O2 on a fluorinated bixbyite Y2O3(111) slab with 9.3 surface F per nm², molecular adsorption, coverage 0.52 nm⁻² / rev-vdW-DF2//r2SCAN+rVV10 (remark: not checked against measurements; one of several forms of this termination) / E_ad (negative values indicate attraction to the surface) -0.13 eV